Simulation summary

crystal	symmetry	functional	result	measured
MnAu2	Cmmm, #65	DFT (PBE)	ρ_calc 13.92 g/cm^3; ΔE vs. competing phases 109 meV/atom; atomization energy per atom 3.32 eV/atom; total DOS at the Fermi energy 0.50 per eV per atom	MnAu2 (body-centred tetragonal, I4/mmm): density = 15.33 g/cm³ (powder, Debye-Scherrer X-ray diffraction)
LiHgVO4	Imma, #74	r2SCAN+rVV10	self-trapping energy of the electron polaron 0.05 eV; self-trapped electron level depth 0.65 eV	-
magnesium metasilicate (MgSiO3)	R-3c, #167	DFT (PBE)	calculated smallest direct band-gap energy Eg,dir 5.32 eV	MgSiO3 (enstatite, Pbca): band gap = 8.8 eV (300 K, normal-incidence specular reflectance)
KBiClF6	Cm, #8	r2SCAN meta-GGA	calculated energy gap 1.77 eV	-